{"formula": "cubic SrTiO₃", "case": "lead-for-strontium substitution, 1 of 7 replaced", "xc": "MACE-MPA-0 (machine-learned potential)", "substitution energy [eV]": 4.19}
{"formula": "Sn₃Ge₂Si₄C₃", "sg": "No. 8", "xc": "DFT (LDA)", "remark": "doubtful: it includes the strain energy of another functional's geometry", "energy of mixing from Ge5Si4C3 and Sn5Si4C3 in the Cm structure [meV/atom]": 22.29}
{"formula": "Ca₆PBiCl₆", "sg": "No. 123", "case": "neutral copper interstitial defect, 28-atom supercell, referenced to the pure elements", "xc": "DFT-PBE", "defect formation energy [eV]": 2.24}
{"formula": "MnZnSe₂(112̄0) surface", "sg": "No. 156", "case": "6.1 Å thin film", "xc": "DFT (LDA)", "net moment [μB per atom]": 1.25}
{"formula": "NbSTe", "sg": "No. 160", "case": "isolated sheet, 1-layer slab", "xc": "SevenNet-l3i5 (machine-learned potential)", "remark": "doubtful: it includes the strain energy of another functional's geometry", "energy of formation [eV per atom]": -0.71}
{"formula": "TaMoS2Se2", "sg": "P3m1", "case": "neutral S vacancy (next to 3 Ta), 24-atom cell", "xc": "DFT (LDA)", "remark": "doubtful", "density of states within about 0.4 eV of the Fermi level [states/eV per atom]": 0.327}
{"formula": "Cd3ZnS2Te2", "sg": "Cmm2", "xc": "DFT-PBE", "mean electron mass [electron masses]": 0.08}
{"formula": "RuCoSi₂", "case": "thin (100)-oriented layer, thickness t ≈ 9 Å", "xc": "DFT-PBE", "density of states within about 0.2 eV of the Fermi level [states/eV per atom]": 0.503}